DFT-PBEsol gives Sc on a lattice site (site 2 of 2) in Sm-type Li (1 in 48) a length of lattice vector a of 3.076 angstrom, a lattice constant c of 22.41 angstrom, a mean dopant-site bond length (CN = 12) of 3.112 angstrom and a relative change in volume per atom of -0.044 %.